First-principles data

r²SCAN+rVV10 run on clean (10-10)-oriented Al0.5Ga0.5N surface, reaction NH3(g) → NH2* + H* (dissociative adsorption; NH2 goes to the Ga atom and H to the N atom) at two bonded surface atoms (bare Ga and bare N), 1.27 nm² simulation cell (remark: one random arrangement of the alloy) finished: d(N–Ga) at the TS (bond formed) = 1.97 angstrom, d(H–N) at the TS (bond formed) = 1.40 angstrom, TS bond length of the N–H bond that is cleaved = 1.27 angstrom, lower limit of the transition-state imaginary frequency = 1382 cm^-1